At the DFT (PBEsol) level, Co$_{3}$AgCu$_{4}$ (space group Cm, monoclinic) shows a ΔH$_{f}$ of 0.2 eV/atom. According to MACE-MPA-0 (machine-learned potential), monoclinic NbTe$_{2}$ ((010)-plane biaxial strain: +1.5%) has a strain energy of 2.781 meV/atom and a mean biaxial stress (tension positive) of 1.020 GPa. At the r2SCAN+rVV10 level, CH$_{3}$BCl$_{5}$NSi (space group P2$_{1}$/m, monoclinic) shows a m$_{h}$* (harmonic average over directions) of 2.860 m_e. According to r2SCAN meta-GGA, Sr$_{3}$Ta$_{2}$O$_{8}$ (space group R-3m, rhombohedral) has a V/N of 16 Å³ per atom. According to LAK, Pb2TeSe6 (space group P-31m) (remark: doubtful: it includes the strain energy of another functional's geometry) has a ΔH$_{f}$ of 0.1 eV/atom. According to HSE06 hybrid DFT, La$_{4}$SbP$_{2}$Se (space group P2/m, monoclinic) has a V/N of 29 Å³ per atom. According to LAK, YAlO$_{3}$ (space group Pnma, orthorhombic) has an effective mass of electrons of 1.73 m_e. At the DFT (PBEsol) level, Pb$_{2}$AlBiO$_{6}$ (space group I4/m, tetragonal) shows an effective mass of electrons of 1.44 m_e. At the r2SCAN meta-GGA level, Ba$_{2}$SrFe$_{3}$O$_{9}$ (space group P-3m1, trigonal) shows a net magnetization of 0.8 Bohr magnetons per atom. According to r2SCAN meta-GGA, Ca$_{2}$Pt$_{2}$Li (space group Immm, orthorhombic) has a V/N of 21 Å³ per atom. At the r2SCAN meta-GGA level, Y$_{2}$Pt$_{3}$PdCd$_{2}$ (space group P3m1, trigonal) shows a V/N of 20 Å³ per atom. According to HSE06 hybrid DFT, Pb$_{3}$O$_{4}$ (space group Pbam, orthorhombic) (P = 6 GPa) has an effective mass of electrons of 0.45 m_e. At the MACE-MPA-0 (machine-learned potential) level, AgIn3P2Se2 (space group P-4m2) shows a G$_{H}$ of 17.37 GPa, a Hill Young's modulus E$_{H}$ of 46.77 GPa, a single-crystal elastic constant C11 of 82.03 GPa, a single-crystal elastic constant C12 of 27.27 GPa, a single-crystal elastic constant C13 of 42.63 GPa and a single-crystal elastic constant C33 of 66.94 GPa. At the HSE06 hybrid DFT level, K2NiF4-type La$_{2}$NiO$_{4}$ (uniaxially strained by +3% along [001]) (remark: not the ground state; doubtful) shows a theoretical energy gap of 0.8 eV. As measured, unstrained La2NiO4 (K2NiF4 type, I4/mmm) has a band gap of 4.0 eV. At the HSE06 hybrid DFT level, LaZnP (space group P6$_{3}$/mmc, hexagonal) shows a theoretical energy gap of 0.0 eV. According to HSE06+D3(BJ), CBr$_{2}$OS (space group P2$_{1}$/c, monoclinic) has an effective mass of electrons of 2.46 m_e. At the HSE12 level, Hf$_{2}$Zr$_{2}$S$_{7}$Se (space group P3m1, trigonal) ([0001] axis strained by +2%, remaining dimensions unchanged) shows a theoretical direct gap E$_{g}$,dir of 2.141 eV. At the PET-OMat-S (machine-learned potential) level, UMn2 (space group Cmcm) (remark: doubtful: it relaxed to a cell whose proportions differ from the given one's by over 8%) shows a ΔH$_{f}$ of -0.1 eV/atom. At the HSE06+D3(BJ) level, C$_{5}$H$_{12}$N$_{2}$S (space group P2$_{1}$/c, monoclinic) shows a softest optical mode frequency at q = 0 (negative if unstable) of 34.31 cm^-1. According to SOGGA, CdHgO$_{2}$ (space group P4/nmm, tetragonal) has a density of states within about 0.2 eV of the Fermi energy of 0.138 states/eV per atom. At the M06 level, LaSc$_{3}$As$_{4}$Se$_{4}$ (space group Pm, monoclinic) ((010)-plane biaxial strain: +0.75%) shows a theoretical direct gap E$_{g}$,dir of 1.706 eV. According to PET-OMat-S (machine-learned potential), TaPd$_{2}$Au (space group I4/mmm, tetragonal) (cell parameters taken from TaPd$_{2}$Cu) has a G$_{H}$ of 95.20 GPa, a Hill Young's modulus E$_{H}$ of 257.5 GPa, a single-crystal elastic constant C11 of 362.9 GPa, a single-crystal elastic constant C12 of 266.1 GPa, a single-crystal elastic constant C13 of 239.1 GPa and a single-crystal elastic constant C33 of 401.0 GPa. At the r2SCAN meta-GGA level, Al (space group Fm-3m) shows a density of states within about 0.2 eV of the Fermi energy of 0.352 states/eV per atom, an avg. Fermi velocity v$_{F}$ of 15.29 10⁵ m/s, a G$_{H}$ of 45.39 GPa, a Hill Young's modulus E$_{H}$ of 117.1 GPa, a Poisson's ratio ν$_{H}$ in the Hill approximation of 0.290 and a longitudinal wave speed c$_{L}$ in a polycrystal of 7.379 km s⁻¹. When it is measured, the shear modulus is 26.2 GPa (high purity, annealed), the Young's modulus is 70 GPa (thin rod), the Poisson's ratio is 0.33 (>99.5% pure) and the longitudinal speed of sound is 6320 m/s (acoustic wave velocities). According to r2SCAN meta-GGA, MgIrZn2O6 (space group R3) (at 10 GPa) has a V/N of 10 Å³ per atom.